{"formula": "ordered Ta0.6Nb0.4C", "sg": "R-3m", "case": "biaxial ε_∥ = -1%, (0001) plane", "xc": "r2SCAN", "volume [Å³ per atom]": 11.1}
{"formula": "rutile TaO2", "xc": "PBEsol", "density of states within about 0.2 eV of the Fermi level [states/eV per atom]": 0.423}